Simulation summary

PBEsol on HSE06 geometries gives Pt on Ge's site in diamond-cubic Ge in Fd-3m (at the measured lattice, charge -1, spin 1/2, about Cs symmetry, nucleus: Ge with 4 Ge at 2.44 to 2.46 Å, 3.87 Å from the atom with the most spin, mean of 2 alike) (remark: not a gapped ground state in this method; sensitive to the k-mesh; rough, as it's sensitive to the k-mesh; the isotropic part lacks core polarization) an isotropic hyperfine coupling A_iso of the ⁷³Ge nucleus of -10.0 MHz and a uniaxial part (A∥ − A_iso)/2 of the Ge-73 hyperfine tensor of -0.49 MHz. r2SCAN on HSE06 geometries gives the vacancy-vacancy pair (V_O–V_O) in argutite (germanium(IV) oxide) (charge +1, spin 1/2, about C2h symmetry, nucleus: Ge with 4 O at 1.86 to 1.97 Å, with the most spin, mean of 2 alike) (remark: the isotropic part lacks core polarization) an isotropic hyperfine coupling A_iso of the ⁷³Ge nucleus of -551 MHz and a uniaxial part (A∥ − A_iso)/2 of the Ge-73 hyperfine tensor of -7.54 MHz.